formula & symmetry & theory & result \\
\hline
tetragonal ZnPt$_{6}$Zr & P4/mmm & DFT-r2SCAN & electric field gradient (EFG) V$_{zz}$ at zirconium nuclei -0.55 ×10²¹ V/m²; (V$_{xx}$ − V$_{yy}$)/V$_{zz}$ at the Zr site 0.00; magnitude of e²qQ/h at the Zr site 2.34 MHz; highest ν$_{NQR}$(Zr) 0.702 MHz; electric field gradient (EFG) V$_{zz}$ at zinc nuclei 0.44 ×10²¹ V/m²; (V$_{xx}$ − V$_{yy}$)/V$_{zz}$ at the Zn site 0.00 \\
hexagonal Zr$_{2}$SbAs & P6$_{3}$/mmc & DFT-r2SCAN & imaginary part of the interband dielectric function at 0.5 eV 51; imaginary part of the interband dielectric function at 0.75 eV 39; imaginary part of the interband dielectric function at 1 eV 33; imaginary part of the interband dielectric function at 1.25 eV 28; imaginary part of the interband dielectric function at 1.5 eV 21; imaginary part of the interband dielectric function at 2 eV 17 \\
hexagonal Rh$_{6}$YP$_{4}$ & P$\bar{6}$ & DFT-r2SCAN & electron occupation of the 4d subshell per yttrium atom 2.1; occupied Y 4d band center relative to the Fermi level -3.74 eV; electron occupation of the 4d subshell per rhodium atom 8.2; occupied Rh 4d band center relative to the Fermi level -3.36 eV; electron occupation of the 3p subshell per phosphorus atom 3.4; occupied P 3p band center relative to the Fermi level -5.41 eV \\
orthorhombic Al$_{6}$ZnAg & Amm2 & DFT-r2SCAN & single-crystal elastic constant C11 132 GPa; single-crystal elastic constant C12 67.4 GPa; single-crystal elastic constant C13 77.2 GPa; single-crystal elastic constant C22 158 GPa; single-crystal elastic constant C23 50.9 GPa; single-crystal elastic constant C33 153 GPa \\
trigonal Al$_{3}$Y$_{9}$N$_{2}$ & P$\bar{3}$m1 & DFT-r2SCAN & ħω_p 2.31 eV; r.m.s. Fermi speed 2.57 ×10⁵ m/s; ρλ 26.0 ×10⁻¹⁶ Ω m²; smallest principal plasma frequency 2.13 eV; highest plasma frequency ω$_{p}$ in any direction 2.39 eV; ρ × λ (best axis) 24.4 ×10⁻¹⁶ Ω m² \\
BiMnWO6 & Cc & r2SCAN+U & N$_{V}$ (300 K) 4.5e+20 cm^-3; separation of the two highest valence bands in the VBM spin channel 0.00 eV; splitting between the highest spin-up and highest spin-down valence states 0.32 eV \\
ZrRhPd2 & P4/mmm & DFT-r2SCAN & heat of formation -0.79 eV/atom \\
monoclinic Tl$_{4}$Br$_{3}$Cl & P2/c & r2SCAN+rVV10 & electric field gradient (EFG) V$_{zz}$ at chlorine nuclei 0.23 ×10²¹ V/m²; (V$_{xx}$ − V$_{yy}$)/V$_{zz}$ at the Cl site 0.16; magnitude of e²qQ/h at the Cl site 0.455 MHz; highest ν$_{NQR}$(Cl) 0.229 MHz \\
tetragonal NiMo$_{2}$Ti$_{3}$ & P4/mmm & DFT-r2SCAN & nearest-neighbour bond length d(Ti–Ni) 2.66 Å; nearest-neighbour bond length d(Ti–Mo) 2.68 Å \\
Sr2RhHfO6 & Fm-3m & DFT-r2SCAN & DOS at E$_{F}$ with SOC 0.34 per eV per atom \\
orthorhombic HgCeBa$_{2}$Se$_{5}$ & Cmc2$_{1}$ & r2SCAN+rVV10 & volume 29.8 A^3/atom \\
triclinic Co$_{2}$Fe$_{5}$ & P$\bar{1}$ & DFT-r2SCAN & average atomic basin volume of iron from Bader analysis 11.3 Å³; average atomic basin volume of cobalt from Bader analysis 11.7 Å³ \\
BaMoF6 & P-1 & r2SCAN+U & magnetic polarization J 0.20 T \\
rhombohedral AgGeCl$_{3}$ & R3c & r2SCAN+rVV10 shifted to the HSE06 gap & zero-frequency electronic refractive index 1.99; electronic dielectric constant 3.96; RI at 589 nm 2.06; optical anisotropy Δn in the long-wavelength limit 0.049; birefringence (λ = 589 nm) 0.059; Abbe number (ν$_{d}$) 20 \\
Ba2RhZn & R3m & r2SCAN+rVV10 & bulk modulus B 19 GPa \\
G-phase Fe$_{16}$Nb$_{6}$Si$_{7}$ & - & DFT-r2SCAN & volume 12.7 A^3/atom \\
tetragonal Ga$_{6}$ZrSc & P4/mmm & DFT-r2SCAN & ħω_p 5.75 eV; r.m.s. Fermi speed 8.52 ×10⁵ m/s; ρλ 13.6 ×10⁻¹⁶ Ω m²; smallest principal plasma frequency 5.59 eV; highest plasma frequency ω$_{p}$ in any direction 6.06 eV; ρ × λ (best axis) 12.2 ×10⁻¹⁶ Ω m² \\
monoclinic Co$_{2}$NbB$_{2}$ & P2$_{1}$/m & DFT-r2SCAN & imaginary part of the interband dielectric function at 3 eV 19; imaginary part of the interband dielectric function at 5 eV 10 \\
monoclinic UGaNaO$_{5}$ & C2/c & DFT-r2SCAN & hole effective mass at 9° from the c axis 1.5 m_e; m$_{h}$* (∥ b) 2.5 m_e; hole effective mass at 9° from the normal to the bc plane 5.1 m_e \\
tetragonal CuRb$_{2}$F$_{6}$ & I4/mmm & DFT-r2SCAN & heat of formation -2.21 eV/atom \\
tetragonal VZnMg$_{6}$O$_{8}$ & P4/mmm & r2SCAN+U shifted to the HSE06 gap & ordinary-ray index of refraction at a wavelength of 589 nm 1.85; n (E ∥ c, λ = 589 nm) 1.83 \\
tetragonal ZnFeZr$_{4}$ & P4/mcc & DFT-r2SCAN & log-log slope of magnetic moment versus volume 2.57; bulk modulus (K) 99.3 GPa \\
hexagonal NiZrP & P$\bar{6}$m2 & DFT-r2SCAN & ρ × λ (worst axis) 12.0 ×10⁻¹⁶ Ω m² \\
orthorhombic CuYSrSe$_{2}$S & Cmcm & DFT-r2SCAN & electron density-of-states effective mass 0.61 m_e; electron effective density of states (Nc) at 300 K 1.2e+19 cm^-3; energy separation to the next conduction band 0.44 eV; effective mass of holes 0.91 m_e; effective hole mass for density of states calculations 1.0 m_e; N$_{V}$ (300 K) 2.6e+19 cm^-3 \\
BaAgInGe2 & I-4m2 & DFT-r2SCAN & D(E$_{F}$) 0.20 per eV per atom \\
triclinic C$_{9}$H$_{9}$CuNO$_{2}$S & P$\bar{1}$ & r2SCAN+rVV10 & magnetization M 0.00 μB per atom \\
Zr2FePdBi2 & I-42d & DFT-r2SCAN & theoretical lowest direct energy gap with spin–orbit effects 1.01 eV \\
rhombohedral CuPt$_{8}$La$_{3}$ & R3m & DFT-r2SCAN & dip position in the reflection spectrum 650 nm; R$_{min}$ at the reflectivity dip 51 % \\
C6H8N2O2 & P21/c & r2SCAN+rVV10 & K/G 2.26; longitudinal acoustic velocity 4.13 km s⁻¹; shear wave velocity 2.18 km s⁻¹; average acoustic velocity 2.43 km s⁻¹; θ$_{Debye}$ 358 K; κ$_{ph}$,min 1.2 W/(m K) \\
orthorhombic VBaN$_{2}$ & Cmce & DFT-r2SCAN & K/G 2.92; longitudinal acoustic velocity 5.02 km s⁻¹; shear wave velocity 2.43 km s⁻¹; average acoustic velocity 2.74 km s⁻¹; θ$_{Debye}$ 320 K; κ$_{ph}$,min 0.85 W/(m K) \\
monoclinic KBaSiO$_{4}$H & P2$_{1}$ & DFT-r2SCAN & E$_{hull}$ 22 meV atom⁻¹; cohesive energy 5.22 eV/atom; D$_{calc}$ 3.66 g/cm3 \\
rhombohedral Ac$_{2}$PbBr$_{2}$ & R$\bar{3}$m & r2SCAN+rVV10 & volume 39.2 A^3/atom \\